Q: What does rev-vdW-DF2 give for an ordered monolayer of the phosphonic acid C6H6F9O3P (R-PO(OH)2 → RPO3H* + H*, R = 1H,1H,2H,2H-perfluorohexyl, H* on a surface anion) on bare rutile TiO2(110) (remark: this kind of calculation missed its lab check; sensitive to the slab's thickness; at one density or more, protons moved, so the layer isn't quite the equation's product)?
A: The packing density with the lowest energy per molecule (out of 2.09, 2.61 and 3.49) is 2.09 molecules/nm².